Q: What does r2SCAN give for rhombohedral LaCeIr4 (R-3m)?
A: The ρ_calc is 15.49 g/cm³, the E_hull (compound itself excluded from the hull) is 9 meV per atom, the cohesive energy of the solid is 6.86 eV per atom and the Fermi-level density of states is 0.88 per eV per atom.

Q: What does r2SCAN+rVV10 give for hexagonal ordered CoTe0.5Se0.5 (P-6m2)?
A: The ρ_calc is 7.90 g/cm³, the E_hull (compound itself excluded from the hull) is 113 meV per atom, the cohesive energy of the solid is 3.91 eV per atom and the Fermi-level density of states is 0.58 per eV per atom.

Task: estimate the r2SCAN result for cubic LaPd3S4 (Pm-3n).
Answer: ρ_calc 6.28 g/cm³, E_hull (compound itself excluded from the hull) -40 meV per atom, cohesive energy of the solid 4.63 eV per atom and Fermi-level density of states 0.44 per eV per atom

Task: estimate the r2SCAN result for Mn3Al (Pm-3m).
Answer: ρ_calc 5.64 g/cm³, cohesive energy of the solid 3.46 eV per atom and Fermi-level density of states 0.706 per eV per atom

Q: What does r2SCAN give for tetragonal Mn2Rh4PtAlB2 (P4/mbm)?
A: The ρ_calc is 10.06 g/cm³, the cohesive energy of the solid is 5.63 eV per atom and the Fermi-level density of states is 0.204 per eV per atom.

Task: estimate the PBE result for cubic NaCrSe2 (Fd-3m).
Answer: ρ_calc 4.67 g/cm³, E_hull (compound itself excluded from the hull) 26 meV per atom and cohesive energy of the solid 3.39 eV per atom

Q: What does r2SCAN give for Pd6Tl2B (Fm-3m)?
A: The ρ_calc is 12.47 g/cm³, the E_hull (compound itself excluded from the hull) is -45 meV per atom, the cohesive energy of the solid is 4.20 eV per atom and the Fermi-level density of states is 0.41 per eV per atom.

Q: What does PBE give for rhombohedral BaEuTe2 (R-3m)?
A: The ρ_calc is 5.74 g/cm³, the E_hull (compound itself excluded from the hull) is 16 meV per atom, the cohesive energy of the solid is 3.90 eV per atom and the Fermi-level density of states is 0.33 per eV per atom.

Task: estimate the PBEsol result for tetragonal Rh2UO6 (P42/mnm).
Answer: ρ_calc 8.56 g/cm³

Q: What does r2SCAN give for cubic LiLaIr2H6 (Fm-3m)?
A: The ρ_calc is 9.06 g/cm³, the cohesive energy of the solid is 3.83 eV per atom and the Fermi-level density of states is 0.17 per eV per atom.

Task: estimate the PBE result for tetragonal In2ZrF6 (P42/m).
Answer: ρ_calc 2.77 g/cm³, E_hull (compound itself excluded from the hull) 21 meV per atom and cohesive energy of the solid 4.81 eV per atom

Q: What does r2SCAN+U give for CsCo2F7 (P2/c)?
A: The ρ_calc is 4.29 g/cm³.

Q: What does r2SCAN give for orthorhombic TcAlSi (Fdd2)?
A: The ρ_calc is 6.36 g/cm³, the E_hull (compound itself excluded from the hull) is 46 meV per atom and the cohesive energy of the solid is 5.47 eV per atom.

Task: estimate the r2SCAN+U result for zeta-V2O5 (C2/m).
Answer: ρ_calc 3.46 g/cm³ and E_hull (compound itself excluded from the hull) 30 meV per atom
In the lab, V2O5 (rhombic, Pmmn) shows a density of 3.357 g/cm³ (291 K).

Q: What does r2SCAN+U give for rhombohedral FeCrVO7 (R3)?
A: The ρ_calc is 2.76 g/cm³ and the E_hull (compound itself excluded from the hull) is -3 meV per atom.

Task: estimate the r2SCAN+rVV10 result for ZrSeS2 (P21/m).
Answer: ρ_calc 4.49 g/cm³, E_hull (compound itself excluded from the hull) -4 meV per atom and cohesive energy of the solid 5.10 eV per atom

Q: What does r2SCAN give for Zr6RuAs2 (P-62m)?
A: The ρ_calc is 7.41 g/cm³, the cohesive energy of the solid is 5.95 eV per atom and the Fermi-level density of states is 1.09 per eV per atom.

Task: estimate the PBE result for tetragonal PrNiGe (I41md).
Answer: ρ_calc 7.25 g/cm³, E_hull (compound itself excluded from the hull) -39 meV per atom and Fermi-level density of states 0.80 per eV per atom

Q: What does r2SCAN+U give for trigonal NiVCl6 (P-31m)?
A: The ρ_calc is 2.67 g/cm³ and the E_hull (compound itself excluded from the hull) is 52 meV per atom.

Task: estimate the r2SCAN+U result for rhombohedral NiTiF6 (R-3).
Answer: ρ_calc 3.63 g/cm³ and E_hull (compound itself excluded from the hull) -46 meV per atom

Q: What does r2SCAN give for MoNiP (Pnma)?
A: The ρ_calc is 8.46 g/cm³, the E_hull (compound itself excluded from the hull) is 33 meV per atom, the cohesive energy of the solid is 5.10 eV per atom and the Fermi-level density of states is 0.70 per eV per atom.
As measured, MoNiP (ordered Fe2P (C22) type, P-62m) has a density of 8.26 g/cm³ (measured density).

Q: What does r2SCAN give for hexagonal TmBS3 (P63/m)?
A: The ρ_calc is 4.20 g/cm³ and the E_hull (compound itself excluded from the hull) is 122 meV per atom.

Q: What does r2SCAN give for BaRuH8 (I-4m2)?
A: The ρ_calc is 3.92 g/cm³ and the cohesive energy of the solid is 3.03 eV per atom.

Task: estimate the r2SCAN result for hexagonal AcAlGe (P-6m2).
Answer: ρ_calc 7.00 g/cm³, E_hull (compound itself excluded from the hull) 7 meV per atom, cohesive energy of the solid 4.37 eV per atom and Fermi-level density of states 0.22 per eV per atom